| crystal | system | functional | remark | IR intensity per cell with the field normal to the surface [km/mol] |
|---|---|---|---|---|
| α-cristobalite SiO₂(101) slab bearing 4.9 single silanols (≡Si-OH) per square nanometer of surface | band of the symmetric Si-C stretch of CH3 bonded to Si (mixed with the symmetric Si-O stretch of O bonded to two Si; one mode per cell) at the reacting site before the step O-SiMe3* + InMe3 → O-InMe2* + SiMe4 (earlier: SiMe3(NMe2) binds at O-H and loses NMe2 as HNMe2), 1.6 nm² per periodic cell | DFT (PBEsol) | not checked against measurements; less sure, as it couples to atoms that were held | 4.9 |